Calculated properties

Formula & System & Theory & Remark & Result \\
\hline
displacement of H$_2$O from [GeCl$_5$(H$_2$O)]⁻ by Cl⁻ to form [GeCl$_6$]²⁻ in water & - & r²SCAN-D4/SMD//B3LYP-D4 with no outer waters & the same calculation in ωB97M-V/SMD missed its lab check; the method's mean absolute error on like measurements is 8.8 log units & log10 of the stability constant at 25 °C 2.4 \\
the aqueous equilibrium [Ca(H2O)8]²⁺ + HPO4²⁻ ⇌ [Ca(HPO4)(H2O)7] + H2O & ligand, in any protonation state: phosphate & PBE0-D3(BJ)/SMD//B3LYP-D4 with 12 explicit outer waters & the same calculation in ωB97M-V/SMD missed its lab check; the method's mean absolute error on like measurements is 2.2 log units & log10 of the stability constant at 25 °C 6.1 \\
conversion of aqueous [Sr(H$_2$O)$_9$]²⁺ to [Sr(H$_3$SiO$_4$)(H$_2$O)$_6$]⁺ with uptake of one H$_3$SiO$_4$⁻ and loss of 3 H$_2$O & ligand, in any protonation state: silicate & r²SCAN-D4/SMD//B3LYP-D4 with 12 explicit outer waters & the same calculation in ωB97M-V/SMD missed its lab check; the method's mean absolute error on like measurements is 1.9 log units & log10 of the stability constant at 25 °C -2.5 \\
[Cu(H$_2$O)$_4$]⁺(aq) + C$_4$H$_4$NO$_2$⁻(aq) ⇌ [Cu(C$_4$H$_4$NO$_2$)(H$_2$O)](aq) + 3 H$_2$O & ligand, in any protonation state: succinimidate & PBE0-D3(BJ)/SMD//B3LYP-D4 with no outer waters & the same calculation in ωB97M-V/SMD missed its lab check; the method's mean absolute error on like measurements is 8.8 log units & log10 of the stability constant at 25 °C 13.3 \\
[Co(H$_2$O)$_6$]^3+ + H$_2$PO$_4$^- <=> [Co(H$_2$PO$_4$)(H$_2$O)$_5$]^2+ + H$_2$O (aqueous) & ligand, in any protonation state: phosphate & DLPNO-CCSD(T)/CBS//B3LYP-D4 plus ωB97M-V/SMD solvation with no outer waters & the same calculation in ωB97M-V/SMD missed its lab check; the method's mean absolute error on like measurements is 9.5 log units & log10 of the stability constant at 25 °C 12.8 \\
displacement of H$_2$O from [MoCl$_5$(H$_2$O)]⁻ by Cl⁻ to form [MoCl$_6$]²⁻ in water & - & PBE0-D3(BJ)/SMD//B3LYP-D4 with no outer waters & the same calculation in ωB97M-V/SMD missed its lab check; the method's mean absolute error on like measurements is 8.8 log units; a species may have a lower form & log10 of the stability constant at 25 °C 5.2 \\
aqueous equilibrium [Pb(H2O)6]²⁺ + C2H4O7P2⁴⁻ ⇌ [Pb(C2H4O7P2)(H2O)]²⁻ + 5 H2O & ligand, in any protonation state: 1-hydroxyethane-1,1-diphosphonate & r²SCAN-D4/SMD//B3LYP-D4 with no outer waters & the same calculation in ωB97M-V/SMD missed its lab check; the method's mean absolute error on like measurements is 8.8 log units & log10 of the stability constant at 25 °C 33.5 \\
the aqueous equilibrium [In(H2O)6]³⁺ + C2H2O2S²⁻ ⇌ [In(C2H2O2S)(H2O)4]⁺ + 2 H2O & ligand, in any protonation state: thioglycolate & ωB97M-V/SMD//B3LYP-D4 with 12 explicit outer waters & this method missed its lab check; the method's mean absolute error on like measurements is 1.8 log units & log10 of the stability constant at 25 °C 16.6; Δ$_r$G⦵(25 °C) -94.7 kJ/mol \\
reaction [La(H$_2$O)$_9$]³⁺ + C$_5$H$_7$O$_2$⁻ ⇌ [La(C$_5$H$_7$O$_2$)(H$_2$O)$_7$]²⁺ + 2 H$_2$O in aqueous solution & ligand, in any protonation state: acetylacetonate & PBE0-D3(BJ)/SMD//B3LYP-D4 with no outer waters & the same calculation in ωB97M-V/SMD missed its lab check; the method's mean absolute error on like measurements is 8.8 log units & log10 of the stability constant at 25 °C 12.0 \\
binding of F⁻ to [NbF$_5$(H$_2$O)$_2$] in water to give [NbF$_6$]⁻ and 2 H$_2$O & - & r²SCAN-D4/SMD//B3LYP-D4 with no outer waters & the same calculation in ωB97M-V/SMD missed its lab check; the method's mean absolute error on like measurements is 8.8 log units & log10 of the stability constant at 25 °C 27.1 \\
the aqueous equilibrium [SnCl(H2O)5]³⁺ + Cl⁻ ⇌ [SnCl2(H2O)4]²⁺ + H2O & - & PBE0-D3(BJ)/SMD//B3LYP-D4 with 12 explicit outer waters & the same calculation in ωB97M-V/SMD missed its lab check; the method's mean absolute error on like measurements is 2.2 log units & log10 of the stability constant at 25 °C 4.1 \\
[Ga(H$_2$O)$_6$]^3+ + C$_2$F$_3$O$_2$^- <=> [Ga(C$_2$F$_3$O$_2$)(H$_2$O)$_5$]^2+ + H$_2$O (aqueous) & ligand, in any protonation state: trifluoroacetate & r²SCAN-D4/SMD//B3LYP-D4 with 12 explicit outer waters & the same calculation in ωB97M-V/SMD missed its lab check; the method's mean absolute error on like measurements is 1.9 log units & log10 of the stability constant at 25 °C 2.9 \\
solution equilibrium Cl^- + [Ga(H$_2$O)$_6$]^3+ <=> [GaCl(H$_2$O)$_5$]^2+ + H$_2$O with water as the solvent & - & PBE0-D3(BJ)/SMD//B3LYP-D4 with 12 explicit outer waters & the same calculation in ωB97M-V/SMD missed its lab check; the method's mean absolute error on like measurements is 2.2 log units & log10 of the stability constant at 25 °C -3.3 \\
aqueous equilibrium [AsCl3] + Cl⁻ ⇌ [AsCl4]⁻ & - & PBE0-D3(BJ)/SMD//B3LYP-D4 with no outer waters & the same calculation in ωB97M-V/SMD missed its lab check; the method's mean absolute error on like measurements is 8.8 log units & log10 of the stability constant at 25 °C 3.1 \\
the aqueous equilibrium [Co(H2O)6]²⁺ + C6H5N3 ⇌ [Co(C6H5N3)(H2O)5]²⁺ + H2O & ligand, in any protonation state: benzotriazole & LC-ωPBE-D3(BJ)/SMD//B3LYP-D4 with no outer waters & the same calculation in ωB97M-V/SMD missed its lab check; the method's mean absolute error on like measurements is 8.8 log units & log10 of the stability constant at 25 °C 1.7 \\
[In(H$_2$O)$_6$]^3+ + H$_2$PO$_2$^- <=> [In(H$_2$PO$_2$)(H$_2$O)$_5$]^2+ + H$_2$O (aqueous) & ligand, in any protonation state: hypophosphite & PBE0-D3(BJ)/SMD//B3LYP-D4 with 12 explicit outer waters & the same calculation in ωB97M-V/SMD missed its lab check; the method's mean absolute error on like measurements is 2.2 log units & log10 of the stability constant at 25 °C 4.5 \\
[Ce(H$_2$O)$_8$]^3+ + C$_2$H$_3$O$_2$^- <=> [Ce(C$_2$H$_3$O$_2$)(H$_2$O)$_7$]^2+ + H$_2$O (aqueous) & ligand, in any protonation state: acetate & ωB97M-V/C-PCM//B3LYP-D4 with no outer waters & the same calculation in ωB97M-V/SMD missed its lab check & log10 of the stability constant at 25 °C 16.6 \\
the aqueous equilibrium [Au(NH3)2(H2O)2]³⁺ + NH3 ⇌ [Au(NH3)3(H2O)]³⁺ + H2O & - & PBE0-D3(BJ)/SMD//B3LYP-D4 with no outer waters & the same calculation in ωB97M-V/SMD missed its lab check; the method's mean absolute error on like measurements is 8.8 log units & log10 of the stability constant at 25 °C 18.1 \\
solution equilibrium F^- + [TiF(H$_2$O)$_5$]^3+ <=> [TiF$_2$(H$_2$O)$_4$]^2+ + H$_2$O with water as the solvent & - & r²SCAN-D4/SMD//B3LYP-D4 with 12 explicit outer waters & the same calculation in ωB97M-V/SMD missed its lab check; the method's mean absolute error on like measurements is 1.9 log units & log10 of the stability constant at 25 °C 10.0 \\
[Cr(H$_2$O)$_6$]³⁺ + C$_6$H$_5$N$_3$ ⇌ [Cr(C$_6$H$_5$N$_3$)(H$_2$O)$_5$]³⁺ + H$_2$O in water & ligand, in any protonation state: benzotriazole & ωB97M-V/C-PCM//B3LYP-D4 with no outer waters & the same calculation in ωB97M-V/SMD missed its lab check & log10 of the stability constant at 25 °C 2.8 \\
[Ga(H$_2$O)$_6$]^3+ + C$_4$H$_4$NO$_2$^- <=> [Ga(C$_4$H$_5$NO$_2$)(OH)(H$_2$O)$_4$]^2+ + H$_2$O (aqueous) & ligand, in any protonation state: succinimidate & ωB97M-V/SMD//B3LYP-D4 with 12 explicit outer waters & this method missed its lab check; the method's mean absolute error on like measurements is 1.8 log units; a structure keeps a stray imaginary mode & log10 of the stability constant at 25 °C 4.6; Δ$_r$G⦵(25 °C) -26.5 kJ/mol \\
anation of [PtCl5(H2O)]⁻ by Cl⁻ to [PtCl6]²⁻ in aqueous media (leaving group H2O) & - & PBE0-D3(BJ)/SMD//B3LYP-D4 with 12 explicit outer waters & the same calculation in ωB97M-V/SMD missed its lab check; the method's mean absolute error on like measurements is 2.2 log units & log10 of the stability constant at 25 °C -0.7 \\
reaction [Ga(H$_2$O)$_6$]³⁺ + C$_5$H$_7$O$_2$⁻ ⇌ [Ga(C$_5$H$_7$O$_2$)(H$_2$O)$_4$]²⁺ + 2 H$_2$O in aqueous solution & ligand, in any protonation state: acetylacetonate & r²SCAN-D4/SMD//B3LYP-D4 with no outer waters & the same calculation in ωB97M-V/SMD missed its lab check; the method's mean absolute error on like measurements is 8.8 log units & log10 of the stability constant at 25 °C 24.1 \\
[Ce(H$_2$O)$_8$]^3+ + C$_5$H$_7$O$_2$^- <=> [Ce(C$_5$H$_7$O$_2$)(H$_2$O)$_7$]^2+ + H$_2$O (aqueous) & ligand, in any protonation state: acetylacetonate & ωB97M-V/C-PCM//B3LYP-D4 with no outer waters & the same calculation in ωB97M-V/SMD missed its lab check & log10 of the stability constant at 25 °C 25.5 \\
solution-phase equilibrium C$_8$H$_4$O$_4$²⁻ + [Ni(H$_2$O)$_6$]²⁺ ⇌ [Ni(C$_8$H$_4$O$_4$)(H$_2$O)$_5$]⁰ + H$_2$O (solvent: water) & ligand, in any protonation state: phthalate & PBE0-D3(BJ)/SMD//B3LYP-D4 with no outer waters & the same calculation in ωB97M-V/SMD missed its lab check; the method's mean absolute error on like measurements is 8.8 log units & log10 of the stability constant at 25 °C 13.3 \\
reaction [Ru(H$_2$O)$_6$]³⁺ + C$_7$H$_3$NO$_4$²⁻ ⇌ [Ru(C$_7$H$_3$NO$_4$)(H$_2$O)$_3$]⁺ + 3 H$_2$O in aqueous solution & ligand, in any protonation state: dipicolinate & r²SCAN-D4/SMD//B3LYP-D4 with 12 explicit outer waters & the same calculation in ωB97M-V/SMD missed its lab check; the method's mean absolute error on like measurements is 1.9 log units; a structure keeps a stray imaginary mode & log10 of the stability constant at 25 °C 22.5 \\
[Ga(H$_2$O)$_6$]³⁺ + C$_2$H$_3$N$_3$ ⇌ [Ga(C$_2$H$_3$N$_3$)(H$_2$O)$_5$]³⁺ + H$_2$O in water & ligand, in any protonation state: 1,2,3-triazole & PBE0-D3(BJ)/SMD//B3LYP-D4 with 12 explicit outer waters & the same calculation in ωB97M-V/SMD missed its lab check; the method's mean absolute error on like measurements is 2.2 log units & log10 of the stability constant at 25 °C -1.0 \\
aqueous equilibrium [Ce(H2O)9]⁴⁺ + HO2⁻ ⇌ [Ce(HO2)(H2O)7]³⁺ + 2 H2O & ligand, in any protonation state: peroxide & ωB97M-V/SMD//B3LYP-D4 with 12 explicit outer waters & this method missed its lab check; the method's mean absolute error on like measurements is 1.8 log units & log10 of the stability constant at 25 °C 15.0; Δ$_r$G⦵(25 °C) -85.7 kJ/mol \\
stepwise complex formation equilibrium [TeF$_4$(H$_2$O)] + F⁻ ⇌ [TeF$_5$]⁻ + H$_2$O in aqueous medium & - & ωB97M-V/SMD//B3LYP-D4 with no outer waters & this method missed its lab check; the method's mean absolute error on like measurements is 8.1 log units & log10 of the stability constant at 25 °C 20.5; Δ$_r$G⦵(25 °C) -116.7 kJ/mol \\
[Ru(H$_2$O)$_6$]³⁺ + NH$_2$OH ⇌ [Ru(NH$_2$OH)(H$_2$O)$_5$]³⁺ + H$_2$O in water & ligand, in any protonation state: hydroxylamine & PBE0-D3(BJ)/SMD//B3LYP-D4 with no outer waters & the same calculation in ωB97M-V/SMD missed its lab check; the method's mean absolute error on like measurements is 8.8 log units & log10 of the stability constant at 25 °C 11.4 \\
[In(H$_2$O)$_6$]^3+ + NO$_3$^- <=> [In(NO$_3$)(H$_2$O)$_5$]^2+ + H$_2$O (aqueous) & ligand, in any protonation state: nitrate & ωB97M-V/SMD//B3LYP-D4 with 12 explicit outer waters plus a DLPNO-CCSD(T) correction found without them & the same calculation in ωB97M-V/SMD missed its lab check; the method's mean absolute error on like measurements is 2.3 log units & log10 of the stability constant at 25 °C 0.4 \\
reaction [Cr(H$_2$O)$_6$]³⁺ + C$_3$H$_2$O$_4$²⁻ ⇌ [Cr(C$_3$H$_2$O$_4$)(H$_2$O)$_4$]⁺ + 2 H$_2$O in aqueous solution & ligand, in any protonation state: malonate & r²SCAN-D4/SMD//B3LYP-D4 with no outer waters & the same calculation in ωB97M-V/SMD missed its lab check; the method's mean absolute error on like measurements is 8.8 log units & log10 of the stability constant at 25 °C 28.9 \\